Calculated properties

r2SCAN+rVV10 predicts that monoclinic (P21/c) ZrO2 with Ti on 6.25% of the cation sites (clamped to the polar phase's (111) plane at -1% biaxial strain, in its own lowest orientation, one quasi-random Zr30Ti2O64 cell) (remark: the monoclinic phase is strongly distorted) has an effective coordination number around Ti of 5.2, a mean Ti bond length of 1.956 Å, an effective coordination number around Zr of 6.3, a mean Zr bond length of 2.125 Å, an effective coordination number around O of 3.2 and a mean O bond length of 2.115 Å.